Simulation summary

In5Ga3TeSe7 [P3m1, #156], neutral Te_Ga (site 2 of 3), supercell size: 48 atoms, reference: pure elements; rVV10; formation enthalpy: 2.09 eV
Ag4Cu3 intermetallic [R3m, #160], neutral Ag_i, 28-atom host supercell, Ag-rich regime; GGA-PBEsol; formation enthalpy: 2.09 eV
GaAl2As2Sb [P1, #1], neutral Ga_As (site 2 of 4), supercell size: 48 atoms, reference: pure elements; HSE (remark: doubtful: it includes the strain energy of another functional's geometry); formation enthalpy: 3.01 eV
Ta2NbSb (tantalum niobium antimonide) [P4_2/mmc, #131], neutral v_Sb, supercell size: 32 atoms, reference: pure elements; HSE (remark: doubtful: it includes the strain energy of another functional's geometry); formation enthalpy: 5.92 eV
Hf5C3Sn2 [P-1], neutral Sn-on-Hf antisite (site 2 of 3), 30-atom cell, from the pure elements; r²SCAN; formation enthalpy: 4.71 eV
Ta2Nb4CN5 [P-6m2, #187], neutral N_i, supercell size: 48 atoms, reference: pure elements; GGA-PBEsol; formation enthalpy: 2.49 eV
Pb5S2Se3 [Immm, #71], neutral v_Pb (next to 2 S and 4 Se), supercell size: 30 atoms, reference: pure elements; DFT-LDA (remark: doubtful: it includes the strain energy of another functional's geometry); formation enthalpy: 2.53 eV
HfZrNi4 intermetallic [F-43m, #216], neutral v_Hf, supercell size: 24 atoms, reference: pure elements; PET-OMat-S (machine-learned potential); formation enthalpy: 0.66 eV
Ni5CuGe2 (nickel copper germanide) [Pbam, #55], neutral v_Cu, supercell size: 32 atoms, reference: pure elements; PET-OMat-S (machine-learned potential); formation enthalpy: 0.89 eV
Mo2Cr3Fe intermetallic [R-3m, #166], neutral v_Cr, supercell size: 24 atoms, reference: pure elements; GGA-PBEsol; formation enthalpy: 1.96 eV
Ba4PtPdBr2 (barium platinum palladium bromide) [P2/m, #10], neutral v_Pt, supercell size: 32 atoms, reference: pure elements; GGA-PBEsol; formation enthalpy: 1.66 eV
Cs2HgI4 (cesium mercury iodide) [P2_1, #4], neutral Cs_i, supercell size: 28 atoms, reference: pure elements; r²SCAN (remark: doubtful: it includes the strain energy of another functional's geometry); formation enthalpy: -0.79 eV
BaAgO2 (barium silver oxide) [P4/mmm, #123], neutral Ag_Ba, supercell size: 32 atoms, reference: pure elements; GGA-PBEsol; formation enthalpy: 7.03 eV
Ag5Al4 [I4/mmm], neutral Ag vacancy (next to 6 Ag and 6 Al), 27-atom cell, Al-rich; HSE (remark: doubtful: it includes the strain energy of another functional's geometry); formation enthalpy: 0.48 eV
Ru3IrCu2Al6 intermetallic [P4/mmm, #123], neutral v_Al (next to 6 Al, 4 Cu and 4 Ir), supercell size: 48 atoms, reference: pure elements; GGA-PBEsol; formation enthalpy: 1.75 eV
Sb4SeTe5 [Imm2], neutral Se-on-Te antisite (site 4 of 5), 30-atom cell, from the pure elements; SevenNet-l3i5 (machine-learned potential); formation enthalpy: -0.08 eV
UAsS [P4/nmm, #129], neutral H_i, supercell size: 24 atoms, reference: pure elements; r²SCAN; formation enthalpy: 1.47 eV
Ca5GaGe2 (calcium gallium germanide) [I4/mcm, #140], neutral v_Ga, supercell size: 32 atoms, reference: pure elements; SCAN (remark: doubtful: it includes the strain energy of another functional's geometry); formation enthalpy: 1.11 eV
YFe2BSi [I4mm, #107], neutral Si_B, supercell size: 25 atoms, reference: pure elements; r²SCAN+rVV10 (remark: doubtful: it includes the strain energy of another functional's geometry); formation enthalpy: -0.52 eV
Hg3Zn3SeTe5 [Pm, #6], neutral Hg_Zn (site 2 of 3), supercell size: 24 atoms, reference: pure elements; vdW-DF2; formation enthalpy: 1.22 eV
ScHfN2 (scandium hafnium nitride) [R-3m, #166], neutral v_Hf, supercell size: 28 atoms, reference: pure elements; PET-MAD-S 1.6 (machine-learned potential); formation enthalpy: 3.03 eV
Ir6Zn5Ge (iridium zinc germanide) [Cmmm, #65], neutral v_Zn (site 3 of 3), supercell size: 36 atoms, reference: pure elements; GGA-PBEsol; formation enthalpy: 2.61 eV
Nb4InSiC2 [P-6m2, #187], neutral Si_In, supercell size: 32 atoms, reference: pure elements; GGA-PBEsol; formation enthalpy: 0.08 eV
IrAl5 [I4/mcm], neutral Kr interstitial, 24-atom cell, Ir-rich; HSE (remark: doubtful: it includes the strain energy of another functional's geometry); formation enthalpy: 6.69 eV
Pb7S2Se5 [C2/m, #12], neutral v_Pb (site 1 of 4), supercell size: 42 atoms, reference: pure elements; vdW-DF3-opt1 (remark: doubtful: it includes the strain energy of another functional's geometry); formation enthalpy: 2.44 eV
TiPt intermetallic [P4/mmm, #123], neutral v_Pt, 32-atom host supercell, Ti-rich regime; HSE (remark: doubtful: it includes the strain energy of another functional's geometry); formation enthalpy: 1.62 eV
Sc5AlN6 (scandium aluminum nitride) [P-3m1, #164], neutral v_N (site 3 of 3), supercell size: 48 atoms, reference: pure elements; GGA-PBEsol; formation enthalpy: 3.60 eV
YMn2Al2C (yttrium manganese aluminum carbide) [P4/mmm, #123], neutral v_Al, supercell size: 24 atoms, reference: pure elements; GGA-PBEsol; formation enthalpy: 2.34 eV
Be12Mo intermetallic [I4/mmm, #139], neutral v_Mo, 52-atom host supercell, Mo-rich regime; GGA-PBEsol; formation enthalpy: 3.53 eV
CsK2Cu3Sb2 (cesium potassium copper antimonide) [R-3m, #166], neutral K_i, supercell size: 32 atoms, reference: pure elements; rSCAN (remark: doubtful: it includes the strain energy of another functional's geometry); formation enthalpy: 0.74 eV
PdAu intermetallic [C2/m, #12], neutral O_i, 36-atom host supercell, Pd-rich regime; mBEEF (remark: doubtful: it includes the strain energy of another functional's geometry); formation enthalpy: 0.69 eV
ZrNb5N6 (zirconium niobium nitride) [R32, #155], neutral v_N, supercell size: 48 atoms, reference: pure elements; HSE (remark: doubtful: it includes the strain energy of another functional's geometry); formation enthalpy: 2.98 eV